First-principles data

DFT (r2SCAN) gives the neutral $\mathrm{Va_{Ru}}$ defect in RuNi$_{2}$Cu in P$\bar{6}$m2 (36-atom supercell, elemental reference states) (remark: doubtful) a formation energy of 1.23 eV.